Computed values

At the DFT-r2SCAN level, AlB2-type lutetium diboride (biaxially strained by -1% in the (0001) plane) shows a lattice constant a of 3.204 angstrom, a c lattice constant of 3.714 angstrom, a density of 9.886 g/cm^3, an average nearest-neighbor distance of 2.107 angstrom, a minimum first-shell distance around B of 1.850 angstrom and a distance from boron to the furthest atom in its first coordination sphere of 1.850 angstrom. In the lab, unstrained LuB2 (hexagonal, P6/mmm) shows a = 3.246, c = 3.704 Å and a density of 9.76 g/cm³.